Within transition-state theory on rev-vdW-DF2//r2SCAN+rVV10, the reaction O-[C5H13O2Si]* + Hf(MeCp)2Me(OMe) → O-Hf(MeCp)2(OMe)* + [C5H13O2Si]Me (Hf(MeCp)2Me(OMe) = methoxo(methyl)bis(methylcyclopentadienyl)hafnium) at a full inhibitor layer of trimethoxy(propyl)silane (bound by Si(nPr)(OMe)3 + H* → SiC5H13O2* + CH4O; 2.8 per nm²) on amorphous SiO2 with 4.1 OH per nm² (1.45 nm² cell, gas at 10 Pa) (remark: not checked against measurements; from a constrained structure, not a true saddle; one patch of a glass that a learned potential made; the final products' energy is unknown; the slab has a lower form; with estimated vibrations) is found to have a log10 of the site-normalised net rate (s⁻¹) at 150 °C, parallel reactions not considered of -44.3, a log10 of the site-normalised net rate (s⁻¹) at 250 °C, parallel reactions not considered of -36.6 and a log10 of the site-normalised net rate (s⁻¹) at 350 °C, parallel reactions not considered of -31.3. Within transition-state theory on rev-vdW-DF2//r2SCAN+rVV10, the reaction [C4H9N]H* + HfCl4 → [C4H9N]HfCl3* + HCl at a full inhibitor layer of butylamine (bound by BuNH2 → C4H10N* + ½ H2; 6.1 per nm²), less one molecule per cell, on bare W(110) (1.48 nm² cell, gas at 10 Pa) (remark: not checked against measurements; from a constrained structure, not a true saddle; the separated products may be too high; the top may be a constrained point on the way into the layer; with estimated vibrations) is found to have a log10 of the site-normalised net rate (s⁻¹) at 150 °C, parallel reactions not considered of -23.8, a log10 of the site-normalised net rate (s⁻¹) at 250 °C, parallel reactions not considered of -19.5 and a log10 of the site-normalised net rate (s⁻¹) at 350 °C, parallel reactions not considered of -16.6. The reaction O-H* + Hf(NMe2)4 → O-Hf(NMe2)3* + HNMe2 (Hf(NMe2)4 = tetrakis(dimethylamido)hafnium) at a full inhibitor layer of acetylacetone (enol) (bound by Hacac + OH* → C5H7O2* + H2O; 3.3 per nm²) on amorphous HfO₂ surface with an OH density of 6.7 nm⁻² (1.19 nm² cell, gas at 10 Pa) was studied in transition-state theory on r2SCAN+rVV10 (remark: not checked against measurements; a surface atom is drawn up, over an unknown barrier; from a constrained structure, not a true saddle; one patch of a glass that a learned potential made; the top may be a constrained point on the way into the layer; the true top may be higher; with estimated vibrations), where its log10 of the site-normalised net rate (s⁻¹) at 150 °C, parallel reactions not considered equals -23.4, its log10 of the site-normalised net rate (s⁻¹) at 250 °C, parallel reactions not considered equals -20.0 and its log10 of the site-normalised net rate (s⁻¹) at 350 °C, parallel reactions not considered equals -17.6. The reaction N-H* + Ru(EtCp)(dmpd) → N-Ru(EtCp)* + Hdmpd (Ru(EtCp)(dmpd) = (2,4-dimethylpentadienyl)(ethylcyclopentadienyl)ruthenium) at a full inhibitor layer of acetylacetone (enol) (bound by Hacac + NH2* → C5H7O2* + NH3; 3.4 per nm²), less one molecule per cell, on amorphous Si3N4 with 4.3 NH2 and 4.3 NH per nm² (1.16 nm² cell, gas at 10 Pa) was studied in transition-state theory on r2SCAN+rVV10 (remark: not checked against measurements; a higher saddle may lie on the way; crowded by its periodic images; from a constrained structure, not a true saddle; its edge-sharing tetrahedra may be unusually reactive; one patch of a glass that a learned potential made; the constraint may raise the top; the separated products may be too high; the slab has a lower form; with estimated vibrations), where its log10 of the site-normalised net rate (s⁻¹) at 150 °C, parallel reactions not considered equals -25.7, its log10 of the site-normalised net rate (s⁻¹) at 250 °C, parallel reactions not considered equals -21.0 and its log10 of the site-normalised net rate (s⁻¹) at 350 °C, parallel reactions not considered equals -17.7. The reaction [C6H4N3]* + Ru(tmm)(CO)3 → [C6H4N3]Ru(tmm)(CO)2* + CO (Ru(tmm)(CO)3 = tricarbonyl(trimethylenemethane)ruthenium) at a full inhibitor layer of benzotriazole (bound by benzotriazole → C6H4N3* + ½ H2; 4.7 per nm²) on bare Cu(111) slab (1.48 nm² cell, gas at 10 Pa) was studied in transition-state theory on optB88-vdW//r2SCAN+rVV10 (remark: not checked against measurements; from a constrained structure, not a true saddle; the final products' energy is unknown; with estimated vibrations), where its log10 of the site-normalised net rate (s⁻¹) at 150 °C, parallel reactions not considered equals -42.5, its log10 of the site-normalised net rate (s⁻¹) at 250 °C, parallel reactions not considered equals -34.5 and its log10 of the site-normalised net rate (s⁻¹) at 350 °C, parallel reactions not considered equals -29.0. The reaction C3H9OSi* + H* → C3H10OSi at a full inhibitor layer of (dimethylamino)trimethylsilane (bound by SiMe3(NMe2) + H* → SiC3H9* + C2H7N; 2.8 per nm²) on Cu native-oxide surrogate, Cu₂O(100) with 5.6 bridging OH per square nanometer (1.43 nm² cell) was studied in transition-state theory on rev-vdW-DF2//r2SCAN+rVV10 (remark: r2SCAN+rVV10 missed its lab check on layers' densities and losses; a lower path may exist; an unconfirmed saddle; with estimated vibrations), where its log10 of the site-normalised net rate (s⁻¹) at 150 °C, parallel reactions not considered equals -12.4, its log10 of the site-normalised net rate (s⁻¹) at 250 °C, parallel reactions not considered equals -6.4, its log10 of the site-normalised net rate (s⁻¹) at 350 °C, parallel reactions not considered equals -2.5 and its log10 of the site-normalised net rate (s⁻¹) at 450 °C, parallel reactions not considered equals 0.1. The reaction [C6H5S]* + Ru(tmm)(CO)3 → [C6H5S]Ru(tmm)(CO)2* + CO (Ru(tmm)(CO)3 = tricarbonyl(trimethylenemethane)ruthenium) at a full inhibitor layer of benzenethiol (bound by PhSH → C6H5S* + ½ H2; 2.8 per nm²), less one molecule per cell, on clean (100) surface of TiN (1.78 nm² cell, gas at 10 Pa) was studied in transition-state theory on optB88-vdW//r2SCAN+rVV10 (remark: not checked against measurements; an unconfirmed saddle; its electronic state is in doubt; with estimated vibrations), where its log10 of the site-normalised net rate (s⁻¹) at 150 °C, parallel reactions not considered equals -7.5, its log10 of the site-normalised net rate (s⁻¹) at 250 °C, parallel reactions not considered equals -6.5 and its log10 of the site-normalised net rate (s⁻¹) at 350 °C, parallel reactions not considered equals -5.8. Within transition-state theory on rev-vdW-DF2//r2SCAN+rVV10, the reaction [S]* + Mo(CO)6 → [S]Mo(CO)5* + CO at a full inhibitor layer of benzenethiol (bound by PhSH → C6H5* + S* + ½ H2; 2.0 per nm²) on bare Mo(110) slab (1.54 nm² cell, gas at 10 Pa) (remark: not checked against measurements; an unconfirmed saddle; with estimated vibrations) is found to have a log10 of the site-normalised net rate (s⁻¹) at 150 °C, parallel reactions not considered of -4.9, a log10 of the site-normalised net rate (s⁻¹) at 250 °C, parallel reactions not considered of -4.7 and a log10 of the site-normalised net rate (s⁻¹) at 350 °C, parallel reactions not considered of -4.5.